Simulation summary

Within r2SCAN on r2SCAN+rVV10 geometries, a Sn atom (bonded to 3 N and C) of gaseous tris(dimethylamido)(methyl)tin (SnMe(NMe2)3) (isolated molecule) is found to have an initial-state Bader charge of Sn (no core hole) of 1.95 e and a QTAIM charge of Sn in the presence of the core hole, including the hole's charge of 2.14 e.